Relaxed structures from a DFT study of interstitial O at the threading edge (a-type) dislocation in GaN (P63mc)

They can include metastable forms and reference structures, such as a clean host or a free molecule. Learned potentials proposed many of the starting structures, and made any amorphous part.

The defect in the dipole's cell (Ga340N340O, charge +2), relaxed in r2SCAN:
681
Lattice="27.1075 0 -0.0001 1.6682 27.6389 -0.0003 0 0 10.3674" pbc="T T T"
Ga 16.164 0.221 0.008
Ga 19.525 0.159 0.004
Ga 22.913 0.273 0.001
Ga 26.312 0.448 -0.001
Ga 12.741 0.456 0.01
Ga 2.592 0.61 -0.001
Ga 5.972 0.725 0.002
Ga 9.335 0.666 0.006
Ga 17.872 2.906 0.002
Ga 14.538 3.013 0.003
Ga 11.13 3.236 0.003
Ga 7.668 3.461 0.001
Ga 18.024 8.405 0.001
Ga 14.926 8.504 0.003
Ga 11.897 8.694 0.001
Ga 16.553 11.25 0.005
Ga 19.605 11.169 0.003
Ga 13.549 11.435 0.002
Ga 21.13 13.947 -0.001
Ga 18.096 13.986 0.008
Ga 15.098 14.175 0.007
Ga 12.133 14.435 0.002
Ga 19.625 16.702 0.003
Ga 16.64 16.894 0.015
Ga 13.673 17.166 0.012
Ga 10.651 17.338 0.004
Ga 15.297 19.905 0.02
Ga 12.253 20.072 0.011
Ga 9.153 20.161 0.004
Ga 17.361 22.521 0.026
Ga 14.074 22.75 0.018
Ga 7.617 22.92 0.001
Ga 10.841 22.877 0.008
Ga 19.488 25.019 0.015
Ga 15.999 25.318 0.018
Ga 12.611 25.53 0.011
Ga 5.984 25.625 0
Ga 9.289 25.634 0.005
N 21.151 8.402 1.948
N 14.926 8.522 1.95
N 24.281 8.476 1.944
N 27.381 8.628 1.939
N 11.896 8.719 1.942
N 3.292 8.843 1.926
N 9.062 9.118 1.896
N 6.111 9.217 1.879
N 19.608 11.194 1.943
N 22.664 11.23 1.939
N 16.566 11.278 1.946
N 25.698 11.376 1.936
N 13.566 11.465 1.943
N 1.593 11.576 1.93
N 4.535 11.848 1.915
N 10.637 11.761 1.926
N 7.602 11.925 1.915
N 18.113 14.03 1.943
N 21.12 13.99 1.934
N 24.115 14.131 1.933
N 15.127 14.212 1.946
N 27.112 14.322 1.931
N 2.991 14.541 1.928
N 12.163 14.466 1.94
N 9.132 14.629 1.932
N 6.049 14.653 1.928
N 19.625 16.781 1.93
N 22.543 16.889 1.925
N 25.536 17.064 1.929
N 1.434 17.261 1.933
N 4.495 17.386 1.935
N 7.588 17.419 1.938
N 10.67 17.358 1.944
N 20.969 19.848 1.905
N 23.908 19.783 1.918
N 26.915 19.971 1.932
N 2.898 20.103 1.939
N 6.026 20.171 1.943
N 9.16 20.165 1.949
N 24.991 22.592 1.938
N 28.247 22.753 1.946
N 19.52 0.117 1.975
N 16.176 0.178 1.98
N 22.894 0.218 1.966
N 12.754 0.413 1.976
N 26.302 0.405 1.96
N 2.587 0.574 1.962
N 9.341 0.638 1.975
N 5.974 0.7 1.971
N 17.873 2.88 1.967
N 21.176 2.881 1.963
N 14.545 2.982 1.97
N 24.517 2.98 1.959
N 0.791 3.138 1.959
N 11.137 3.199 1.973
N 4.208 3.319 1.965
N 7.672 3.446 1.982
N 19.542 5.618 1.958
N 16.29 5.665 1.962
N 22.795 5.652 1.955
N 12.996 5.8 1.966
N 26.081 5.761 1.954
N 2.307 5.928 1.956
N 9.593 6.072 1.975
N 5.732 6.198 1.967
N 18.024 8.417 1.95
N 16.674 16.94 1.95
N 13.706 17.197 1.953
O 18.232 19.607 1.951
N 15.342 19.916 1.963
N 12.27 20.083 1.954
N 21.579 22.093 1.954
N 17.365 22.484 1.982
N 14.085 22.732 1.973
N 4.384 22.867 1.95
N 7.617 22.909 1.955
N 10.846 22.866 1.962
N 19.501 24.96 1.995
N 22.943 25.051 1.97
N 16.013 25.268 1.985
N 26.392 25.319 1.958
N 2.649 25.485 1.957
N 12.62 25.499 1.974
N 5.981 25.602 1.961
N 9.292 25.612 1.967
N 20.695 21.124 2.373
Ga 19.523 1.993 2.595
Ga 16.192 2.053 2.597
Ga 22.868 2.078 2.59
Ga 26.247 2.241 2.591
Ga 12.796 2.264 2.6
Ga 2.537 2.414 2.593
Ga 9.365 2.498 2.602
Ga 5.957 2.561 2.598
Ga 17.904 4.734 2.593
Ga 21.176 4.733 2.591
Ga 14.612 4.832 2.595
Ga 24.466 4.825 2.588
Ga 0.685 4.972 2.587
Ga 11.24 5.04 2.6
Ga 4.087 5.157 2.592
Ga 7.707 5.306 2.637
Ga 16.436 7.508 2.596
Ga 19.581 7.461 2.593
Ga 22.739 7.494 2.59
Ga 13.328 7.632 2.597
Ga 25.888 7.598 2.588
Ga 1.881 7.746 2.587
Ga 10.297 7.844 2.597
Ga 4.877 7.947 2.586
Ga 18.06 10.249 2.596
Ga 21.147 10.234 2.593
Ga 24.227 10.311 2.589
Ga 15.003 10.359 2.596
Ga 27.271 10.466 2.585
Ga 11.997 10.56 2.591
Ga 3.162 10.674 2.581
Ga 9.077 10.919 2.588
Ga 6.082 10.993 2.581
Ga 19.606 13.008 2.597
Ga 22.661 13.049 2.59
Ga 16.562 13.101 2.598
Ga 25.68 13.208 2.583
Ga 13.562 13.3 2.594
Ga 1.57 13.41 2.581
Ga 10.601 13.575 2.591
Ga 4.548 13.651 2.584
Ga 7.584 13.72 2.587
Ga 18.091 15.826 2.607
Ga 21.124 15.781 2.599
Ga 24.118 15.95 2.579
Ga 15.096 16.03 2.604
Ga 27.108 16.152 2.581
Ga 12.132 16.291 2.598
Ga 3.002 16.36 2.584
Ga 9.11 16.444 2.592
Ga 6.049 16.466 2.587
Ga 19.661 18.522 2.613
Ga 16.623 18.711 2.643
Ga 22.549 18.679 2.579
Ga 25.493 18.884 2.584
Ga 13.726 19.029 2.607
Ga 1.4 19.088 2.583
Ga 4.482 19.211 2.586
Ga 7.589 19.244 2.591
Ga 10.683 19.184 2.597
Ga 23.521 21.546 2.578
Ga 15.61 21.733 2.626
Ga 26.694 21.786 2.577
Ga 2.799 21.929 2.583
Ga 12.412 21.91 2.602
Ga 6.01 22.001 2.588
Ga 9.213 21.996 2.594
Ga 21.258 24.167 2.599
Ga 17.645 24.324 2.625
Ga 24.764 24.407 2.59
Ga 14.243 24.565 2.608
Ga 28.128 24.579 2.586
Ga 4.344 24.701 2.588
Ga 7.634 24.746 2.592
Ga 10.92 24.703 2.598
Ga 19.508 26.893 2.604
Ga 22.9 26.954 2.585
Ga 16.075 27.123 2.605
Ga 26.319 27.153 2.59
Ga 2.601 27.319 2.59
Ga 12.665 27.347 2.601
Ga 5.971 27.446 2.592
Ga 9.309 27.46 2.596
Ga 7.556 8.422 2.714
Ga 18.735 21.409 2.76
N 26.244 2.272 4.55
N 21.176 4.748 4.549
N 24.463 4.846 4.544
N 0.676 4.994 4.545
N 16.443 7.504 4.541
N 19.582 7.462 4.541
N 22.736 7.496 4.537
N 13.344 7.621 4.537
N 25.876 7.596 4.531
N 1.856 7.734 4.524
N 10.323 7.819 4.527
N 4.835 7.92 4.512
N 7.544 8.131 4.512
N 18.056 10.24 4.538
N 21.146 10.227 4.534
N 14.995 10.342 4.537
N 24.23 10.3 4.53
N 27.274 10.449 4.525
N 11.986 10.539 4.532
N 3.166 10.657 4.519
N 9.058 10.872 4.508
N 6.092 10.956 4.496
N 19.599 12.999 4.533
N 22.667 13.036 4.526
N 16.545 13.082 4.536
N 25.693 13.187 4.523
N 13.544 13.28 4.535
N 1.581 13.393 4.522
N 10.582 13.55 4.524
N 4.559 13.631 4.514
N 7.58 13.699 4.514
N 18.066 15.804 4.533
N 21.12 15.765 4.524
N 24.133 15.921 4.513
N 15.087 16.019 4.541
N 27.111 16.14 4.523
N 3.008 16.346 4.523
N 12.12 16.271 4.536
N 9.103 16.429 4.529
N 6.051 16.454 4.524
N 19.597 18.492 4.494
N 22.511 18.636 4.488
N 16.687 18.731 4.547
N 25.452 18.885 4.522
N 13.733 19.012 4.549
N 1.386 19.079 4.528
N 4.478 19.204 4.532
N 7.588 19.237 4.536
N 10.684 19.173 4.542
N 23.404 21.586 4.523
N 26.658 21.789 4.534
N 2.786 21.933 4.54
N 6.008 22.005 4.543
N 9.216 21.998 4.549
N 28.117 24.597 4.547
N 4.341 24.717 4.549
N 19.523 2.01 4.56
N 16.19 2.071 4.564
N 22.873 2.113 4.55
N 12.795 2.293 4.565
N 2.535 2.443 4.556
N 9.363 2.52 4.571
N 5.958 2.582 4.568
N 17.907 4.745 4.552
N 14.617 4.849 4.556
N 11.243 5.065 4.563
N 4.079 5.182 4.555
N 7.694 5.319 4.592
N 18.721 21.351 4.616
N 15.614 21.733 4.58
N 12.418 21.909 4.559
N 21.288 24.177 4.55
N 17.661 24.344 4.591
N 24.749 24.432 4.552
N 14.253 24.584 4.573
N 10.926 24.717 4.561
N 7.637 24.76 4.554
N 19.508 26.899 4.577
N 22.909 27.006 4.55
N 16.075 27.152 4.571
N 26.316 27.186 4.551
N 2.598 27.346 4.552
N 12.665 27.372 4.567
N 5.972 27.468 4.557
N 9.31 27.48 4.562
Ga 16.16 0.226 5.194
Ga 19.522 0.167 5.19
Ga 22.92 0.287 5.185
Ga 26.313 0.449 5.183
Ga 12.74 0.457 5.194
Ga 2.592 0.61 5.183
Ga 5.971 0.725 5.186
Ga 9.334 0.667 5.19
Ga 17.871 2.909 5.185
Ga 21.183 2.913 5.183
Ga 14.537 3.015 5.187
Ga 24.527 3.02 5.179
Ga 0.794 3.174 5.179
Ga 11.129 3.236 5.186
Ga 4.208 3.357 5.179
Ga 7.668 3.461 5.185
Ga 19.545 5.628 5.181
Ga 16.293 5.675 5.182
Ga 22.799 5.665 5.177
Ga 12.998 5.812 5.178
Ga 26.081 5.776 5.173
Ga 2.302 5.942 5.166
Ga 9.585 6.093 5.172
Ga 5.741 6.239 5.163
Ga 18.024 8.405 5.185
Ga 21.153 8.393 5.182
Ga 14.925 8.504 5.186
Ga 24.283 8.465 5.178
Ga 27.379 8.611 5.175
Ga 11.897 8.694 5.184
Ga 3.281 8.82 5.172
Ga 9.019 9.059 5.164
Ga 6.129 9.163 5.152
Ga 16.551 11.248 5.189
Ga 19.605 11.168 5.187
Ga 22.673 11.204 5.182
Ga 25.712 11.347 5.176
Ga 13.548 11.435 5.185
Ga 1.603 11.552 5.173
Ga 10.609 11.727 5.177
Ga 4.551 11.819 5.17
Ga 7.594 11.897 5.171
Ga 21.127 13.943 5.189
Ga 18.09 13.978 5.195
Ga 24.143 14.083 5.179
Ga 15.097 14.176 5.192
Ga 27.132 14.295 5.175
Ga 12.133 14.435 5.186
Ga 3.009 14.517 5.175
Ga 6.052 14.634 5.176
Ga 9.116 14.608 5.18
Ga 19.598 16.68 5.201
Ga 22.592 16.786 5.185
Ga 16.637 16.9 5.208
Ga 25.556 17.039 5.179
Ga 1.451 17.24 5.177
Ga 13.672 17.167 5.196
Ga 10.65 17.338 5.188
Ga 4.502 17.372 5.178
Ga 7.582 17.407 5.182
Ga 18.229 19.636 5.213
Ga 23.888 19.774 5.19
Ga 15.301 19.904 5.21
Ga 26.914 19.958 5.18
Ga 2.899 20.097 5.18
Ga 12.253 20.072 5.196
Ga 6.024 20.168 5.182
Ga 9.152 20.16 5.187
Ga 17.343 22.512 5.215
Ga 25.009 22.617 5.188
Ga 14.064 22.75 5.198
Ga 28.248 22.767 5.18
Ga 4.384 22.879 5.181
Ga 7.614 22.919 5.185
Ga 10.837 22.877 5.191
Ga 19.471 25.033 5.218
Ga 23.015 25.199 5.201
Ga 15.996 25.319 5.206
Ga 26.411 25.365 5.186
Ga 2.656 25.515 5.183
Ga 12.609 25.531 5.195
Ga 5.983 25.624 5.184
Ga 9.288 25.634 5.189
Ga 21.862 22.514 5.322
Ga 21.016 19.325 5.374
N 22.914 0.255 7.149
N 26.308 0.411 7.143
N 2.589 0.576 7.146
N 21.179 2.889 7.147
N 24.525 2.993 7.142
N 0.794 3.141 7.142
N 4.209 3.319 7.149
N 19.542 5.62 7.141
N 16.289 5.666 7.145
N 22.797 5.654 7.139
N 12.995 5.8 7.15
N 26.084 5.764 7.137
N 2.309 5.929 7.14
N 18.023 8.414 7.134
N 21.151 8.4 7.131
N 14.924 8.519 7.133
N 24.282 8.474 7.127
N 27.384 8.627 7.123
N 11.895 8.717 7.126
N 3.293 8.843 7.109
N 9.061 9.118 7.079
N 6.111 9.216 7.063
N 19.606 11.187 7.127
N 22.666 11.222 7.122
N 16.561 11.269 7.129
N 25.703 11.367 7.119
N 13.563 11.461 7.126
N 1.594 11.576 7.114
N 4.535 11.848 7.098
N 10.636 11.76 7.11
N 7.601 11.924 7.098
N 18.101 14.005 7.127
N 21.124 13.968 7.119
N 24.13 14.108 7.116
N 15.119 14.204 7.13
N 27.116 14.321 7.116
N 2.993 14.541 7.111
N 12.159 14.464 7.124
N 9.131 14.628 7.116
N 6.049 14.652 7.111
N 19.605 16.708 7.118
N 22.587 16.821 7.109
N 16.652 16.923 7.14
N 25.544 17.064 7.116
N 13.693 17.193 7.136
N 1.439 17.261 7.116
N 4.497 17.386 7.118
N 7.586 17.419 7.122
N 10.664 17.357 7.128
N 18.215 19.58 7.133
N 23.909 19.795 7.108
N 26.923 19.973 7.116
N 2.9 20.103 7.122
N 12.256 20.083 7.138
N 6.025 20.172 7.127
N 9.154 20.166 7.132
N 25.011 22.595 7.127
N 28.252 22.754 7.13
N 4.385 22.868 7.134
N 7.615 22.91 7.139
N 10.839 22.868 7.146
N 26.404 25.33 7.142
N 2.652 25.487 7.14
N 5.982 25.603 7.145
N 19.525 0.137 7.159
N 16.175 0.187 7.165
N 12.752 0.416 7.16
N 9.34 0.64 7.159
N 5.974 0.701 7.155
N 17.871 2.887 7.15
N 14.544 2.984 7.154
N 11.136 3.2 7.156
N 7.672 3.447 7.166
N 9.592 6.072 7.159
N 5.733 6.198 7.151
N 21.024 19.54 7.174
N 15.302 19.914 7.151
N 21.79 22.428 7.155
N 17.319 22.519 7.174
N 14.064 22.742 7.155
N 19.512 24.986 7.189
N 22.999 25.167 7.16
N 16.012 25.277 7.171
N 12.618 25.503 7.158
N 9.291 25.613 7.151
Ga 23.439 21.591 7.734
Ga 19.522 2.003 7.778
Ga 16.191 2.056 7.781
Ga 22.878 2.098 7.776
Ga 26.25 2.246 7.774
Ga 12.795 2.266 7.784
Ga 2.539 2.415 7.777
Ga 9.364 2.499 7.786
Ga 5.957 2.561 7.782
Ga 17.903 4.737 7.777
Ga 21.176 4.738 7.774
Ga 14.611 4.834 7.778
Ga 24.469 4.831 7.772
Ga 0.687 4.974 7.771
Ga 11.239 5.04 7.784
Ga 4.088 5.158 7.776
Ga 7.707 5.306 7.821
Ga 16.435 7.508 7.78
Ga 19.58 7.462 7.777
Ga 22.74 7.495 7.774
Ga 13.327 7.63 7.78
Ga 25.89 7.598 7.772
Ga 1.883 7.745 7.771
Ga 10.296 7.843 7.781
Ga 4.878 7.947 7.769
Ga 18.058 10.246 7.78
Ga 21.147 10.231 7.776
Ga 24.23 10.307 7.773
Ga 14.999 10.355 7.78
Ga 27.275 10.462 7.769
Ga 11.995 10.558 7.775
Ga 3.164 10.673 7.764
Ga 9.076 10.918 7.771
Ga 6.082 10.992 7.764
Ga 19.604 13.002 7.78
Ga 22.667 13.04 7.773
Ga 16.553 13.09 7.783
Ga 25.689 13.197 7.768
Ga 13.556 13.296 7.778
Ga 1.573 13.409 7.765
Ga 4.549 13.65 7.768
Ga 10.598 13.573 7.775
Ga 7.583 13.719 7.77
Ga 18.074 15.804 7.79
Ga 21.13 15.768 7.772
Ga 24.138 15.925 7.769
Ga 15.086 16.026 7.786
Ga 27.113 16.154 7.765
Ga 12.125 16.288 7.781
Ga 3.004 16.36 7.768
Ga 9.106 16.443 7.776
Ga 6.049 16.466 7.771
Ga 19.622 18.485 7.797
Ga 22.547 18.637 7.768
Ga 16.649 18.727 7.8
Ga 25.483 18.898 7.76
Ga 13.713 19.025 7.79
Ga 1.401 19.088 7.766
Ga 4.482 19.211 7.77
Ga 7.586 19.244 7.774
Ga 10.676 19.183 7.781
Ga 15.572 21.734 7.801
Ga 26.688 21.791 7.759
Ga 2.8 21.93 7.766
Ga 12.402 21.91 7.785
Ga 6.01 22.002 7.771
Ga 9.21 21.996 7.777
Ga 21.332 24.174 7.78
Ga 17.661 24.335 7.806
Ga 24.766 24.417 7.763
Ga 14.243 24.572 7.79
Ga 28.13 24.581 7.768
Ga 4.345 24.701 7.771
Ga 7.634 24.747 7.776
Ga 10.919 24.705 7.782
Ga 19.515 26.896 7.784
Ga 22.922 27.001 7.781
Ga 16.076 27.128 7.787
Ga 26.324 27.163 7.774
Ga 2.602 27.321 7.774
Ga 12.664 27.35 7.785
Ga 5.972 27.447 7.776
Ga 9.309 27.461 7.78
Ga 7.555 8.421 7.898
Ga 18.533 21.268 7.9
N 19.524 2.006 9.745
N 16.192 2.068 9.748
N 22.871 2.106 9.739
N 12.796 2.292 9.749
N 26.244 2.272 9.734
N 2.535 2.444 9.739
N 17.907 4.744 9.737
N 21.176 4.746 9.733
N 14.618 4.848 9.74
N 24.462 4.844 9.729
N 0.676 4.994 9.729
N 11.243 5.065 9.747
N 4.079 5.182 9.739
N 16.443 7.504 9.726
N 19.583 7.461 9.725
N 22.736 7.495 9.721
N 13.344 7.621 9.721
N 25.876 7.595 9.716
N 1.855 7.734 9.708
N 10.323 7.819 9.711
N 4.835 7.92 9.696
N 7.544 8.131 9.696
N 18.057 10.24 9.722
N 21.146 10.227 9.719
N 14.997 10.343 9.722
N 24.23 10.299 9.714
N 27.274 10.448 9.71
N 11.986 10.539 9.716
N 3.166 10.657 9.702
N 9.058 10.872 9.692
N 6.092 10.956 9.68
N 19.601 13 9.718
N 22.669 13.034 9.711
N 16.548 13.085 9.722
N 25.692 13.187 9.709
N 13.544 13.279 9.72
N 1.582 13.392 9.706
N 10.583 13.55 9.708
N 4.56 13.63 9.698
N 7.58 13.699 9.698
N 18.081 15.814 9.724
N 21.129 15.763 9.706
N 24.128 15.925 9.709
N 15.087 16.017 9.727
N 27.115 16.137 9.707
N 3.01 16.345 9.707
N 12.12 16.271 9.721
N 9.103 16.429 9.713
N 6.052 16.453 9.708
N 19.635 18.502 9.738
N 22.533 18.638 9.703
N 16.677 18.729 9.749
N 25.477 18.879 9.704
N 13.731 19.011 9.736
N 1.397 19.077 9.712
N 4.482 19.204 9.715
N 7.589 19.237 9.72
N 10.684 19.173 9.726
N 23.481 21.582 9.704
N 26.677 21.79 9.723
N 2.793 21.934 9.724
N 12.425 21.908 9.744
N 6.011 22.006 9.727
N 9.219 21.998 9.733
N 24.755 24.435 9.734
N 28.12 24.599 9.732
N 4.342 24.718 9.733
N 10.928 24.716 9.745
N 7.638 24.76 9.737
N 26.316 27.187 9.736
N 2.598 27.347 9.736
N 5.973 27.469 9.741
N 9.311 27.48 9.746
N 9.364 2.52 9.755
N 5.959 2.582 9.752
N 7.694 5.319 9.776
N 18.757 21.344 9.765
N 15.632 21.731 9.762
N 21.303 24.128 9.775
N 17.672 24.343 9.775
N 14.257 24.582 9.757
N 19.514 26.891 9.762
N 22.906 26.984 9.754
N 16.077 27.15 9.755
N 12.667 27.371 9.751
Ga 21.035 19.663 10.23
Ga 21.716 22.279 10.237
Ga 5.74 6.239 10.347
Ga 9.02 9.059 10.348
Ga 6.129 9.163 10.336
Ga 18.234 19.61 10.323
Ga 23.917 19.774 10.343
Ga 25.017 22.619 10.345
Ga 21.182 2.91 10.366
Ga 24.525 3.016 10.364
Ga 0.793 3.174 10.363
Ga 4.208 3.357 10.363
Ga 19.545 5.628 10.365
Ga 16.293 5.674 10.366
Ga 22.798 5.664 10.361
Ga 12.998 5.811 10.362
Ga 26.08 5.775 10.357
Ga 2.302 5.942 10.35
Ga 9.586 6.092 10.356
Ga 21.153 8.393 10.365
Ga 24.283 8.464 10.362
Ga 27.378 8.611 10.36
Ga 3.281 8.82 10.356
Ga 22.673 11.204 10.365
Ga 25.711 11.348 10.361
Ga 1.603 11.551 10.357
Ga 10.609 11.727 10.361
Ga 4.551 11.819 10.354
Ga 7.595 11.897 10.355
Ga 24.14 14.089 10.361
Ga 27.133 14.294 10.357
Ga 3.01 14.517 10.358
Ga 6.052 14.634 10.359
Ga 9.116 14.607 10.364
Ga 22.578 16.819 10.356
Ga 25.56 17.038 10.356
Ga 1.453 17.239 10.36
Ga 4.504 17.372 10.362
Ga 7.583 17.407 10.366
Ga 26.926 19.959 10.358
Ga 2.904 20.097 10.362
Ga 6.027 20.168 10.366
Ga 28.256 22.769 10.36
Ga 4.387 22.88 10.364
Ga 22.992 25.141 10.365
Ga 26.408 25.364 10.364
Ga 2.656 25.516 10.365
